Calculated properties

Crystal; Symmetry; System; Method; Remark; Magnetic moment [μB per atom]; experiment
MnFe3Pd2Pt2; P4mm; -; DFT (r2SCAN); -; 1.9; -
nickel oxide; R-3m, No. 166; -; PW91; -; 0.0; -
Co9Cr3O16; C222, No. 21; -; PBE+U; -; 0.5; -
NiAs-type chromium monotelluride; P6_3/mmc, No. 194; ε_[11-20] = +1%, uniaxial; WC; -; 2.0; unstrained CrTe (NiAs type, P63/mmc): saturation moment per atom = 1.15 μB
In2MnFeO6; R3; -; DFT-PBE; not the ground state; 0.7; -
CoPdSi; P-62m, No. 189; spins antiparallel between neighbouring (0001) planes; DFT-PBEsol; -; 0.0; -
Co2H6SnZr; Amm2, No. 38; spins antiparallel between neighbouring (100) planes; DFT-PBE; -; 0.1; -
Ca3TiCP2; P-6m2; on the lattice of Ca3TiCAs2; DFT-PBE; -; 0.0; -
CrSSe; P3m1, No. 156; (0001)-plane biaxial strain: -3%; rev-vdW-DF2; -; 0.7; -
W2MoReS8; P-6m2; +1.5% shear strain between [1-100] and [0001]; PBE+D3(BJ); -; 0.0; -
Al3CoNiRh; P3m1, No. 156; -; DFT-PBEsol; -; 0.1; -
Mo2Se8TaV; -; isolated sheet; DFT (r2SCAN); -; 0.2; -
CoRh; P-6m2, No. 187; (0001)-plane biaxial strain: +2%; DFT (LDA); -; 0.9; -
MoReS2Se2; P-6m2, No. 187; -; DFT (r2SCAN); -; 0.1; -
MnNbO4; Cmmm; at 4 GPa; DFT-PBEsol; -; 0.6; -
B4Co5Gd3Mn6; P6/mmm, No. 191; -; PBE+U; -; 0.4; -